DFT results

r²SCAN+rVV10 gives the etch step *Ru + *OH + HF(g) → *Ru-F + H2O(g) (HF turning OH into H2O; once the site has reacted with 1 HF) on clean (110) surface of RuO$_2$ (surface unit cell of 1.18 nm²) (remark: r2SCAN+rVV10's magnetism here may be an artefact) a d_Ru-F (new bond, product) of 1.88 angstrom.